compound	symmetry	system	theory	result
monoclinic MgSb2Se4	C2/m	temperature: 300 K	r²SCAN+rVV10	phonon thermal conductivity along the a axis 1.6 W/mK; κL along b 3.8 W/mK; LTC along the c-axis 0.96 W/mK
tetragonal barium zinc nitride Ba2ZnN2	I4/mmm	conduction-band electrons	HSE06+SOC	(S²σ/τ)_max at T = 300 K 8.8 ×10¹⁰ W/(m K² s); (S²σ/τ)_max at T = 600 K 25 ×10¹⁰ W/(m K² s); (S²σ/τ)_max at T = 900 K 44 ×10¹⁰ W/(m K² s)
rhombohedral HfH2S	R3m	-	r2SCAN meta-GGA	maximum phonon frequency 1506 cm⁻¹; frequency of the highest longitudinal optical (LO) mode at the Γ point 1487 cm⁻¹; average phonon wavenumber 667 cm⁻¹; Debye temperature θD from the average phonon frequency 1280 K; largest phonon band gap 344 cm⁻¹; ZPE 124.1 meV per atom
rhombohedral CoSn(BO3)2	R-3	-	r²SCAN+U	maximum phonon frequency 1383 cm⁻¹; frequency of the highest longitudinal optical (LO) mode at the Γ point 1383 cm⁻¹; average phonon wavenumber 541 cm⁻¹; Debye temperature θD from the average phonon frequency 1037 K; largest phonon band gap 280 cm⁻¹; ZPE 100.6 meV per atom